{"formula": "amorphous phase of InGaZnO4 (270 K/ps quench)", "case": "O atom (bonded to 2 In and 1 Ga; 3.28 Å from the defect) at an O vacancy (charge +2; the missing O was bonded to 2 In, 1 Ga and 1 Zn; nearest metals In at 2.3 Å, Zn at 2.5 Å, In at 3.0 Å, Ga at 3.3 Å and Ga at 3.4 Å)", "xc": "LAK on r2SCAN geometries", "remark": "such values missed their lab check; a learned potential made the glass; includes a lasting rearrangement of the glass", "¹⁷O C_Q [MHz]": 5.22}